First-principles data

compound  space group  theory  remark  result
ZrZnSn₂  P4/mmm  PBEsol  -  calculated energy gap 0.0 eV
TiWGe₄  F222  r²SCAN+SOC  -  cell volume per atom 16 Å³ per atom
Cd3Sc3As3SeS2  Cm  r²SCAN+D3(BJ)  doubtful: it includes the strain energy of another functional's geometry  mixing energy relative to CdScAsS and CdScAsSe in the R3m structure -0.161 meV/atom
ScTlGeI₆  P312  PET-MAD-S 1.6 (machine-learned potential)  -  Hill shear modulus 5.07 GPa; modulus of elasticity (Hill average) 13.24 GPa; second-order elastic constant C11 24.99 GPa; second-order elastic constant C12 11.61 GPa; second-order elastic constant C13 8.78 GPa; second-order elastic constant C33 9.72 GPa
IrCu₂  P3̄m1  r2SCAN  -  ρ0λ within the basal plane 7.425 10⁻¹⁶ Ω m²; c-axis resistivity–mean free path product 8.922 10⁻¹⁶ Ω m²
MgLaIrGe₂  I4̄m2  PBEsol  -  second-order elastic constant C33 189.7 GPa; second-order elastic constant C44 72.81 GPa; unscreened plasma energy averaged over polarisation directions 3.197 eV; Drude plasma frequency for light polarized in the basal plane 3.112 eV; ωp ∥ c 3.362 eV; product of resistivity and electron mean free path, averaged over directions 21.81 10⁻¹⁶ Ω m²
Hg₇SeTe₆  R3m  PBEsol  -  B0 43 GPa
NiAu  P4/nmm  WC  -  density of states within about 0.2 eV of the Fermi energy 1.100 states/eV per atom; ⟨vF⟩ 2.333 10⁵ m/s; spin polarisation near the Fermi level -63.44 %; highest spin magnetic moment among all atomic sites 0.544 μ_B